| Formula | Space group | System | measured | Functional | Remark | Result |
|---|---|---|---|---|---|---|
| hcp Mg | No. 194 | - | highest zone-centre phonon = 7.23 THz (hcp, 290 K, Γ3+ mode, from force-constant fit to measured phonon data) | EAM (force field) | without LO-TO splitting | highest zone-center phonon frequency 321 cm⁻¹ |
| orthorhombic LaMn₂NSi₂ | No. 65 | +1% axial strain in the [100] direction | - | r2SCAN | - | net magnetic moment 0.00 μB per atom |